Computed values

Within r2SCAN+rVV10, Ca-doped antipolar orthorhombic Pbca ZrO2 with 6.25% Ca on the cation sites and 3.12% charge-compensating O vacancies on the O sites (on a (111) polar-phase template at 0% epitaxial strain, in its own energetically favored orientation, one Zr30Ca2O62 quasirandom configuration) is found to have a CN_eff(Ca) of 5.8, a mean bond length of calcium atoms of 2.314 angstrom, a CN_eff(Zr) of 6.6, a mean bond length of zirconium atoms of 2.143 angstrom, a CN_eff(O) of 3.4 and a mean bond length of oxygen atoms of 2.146 angstrom.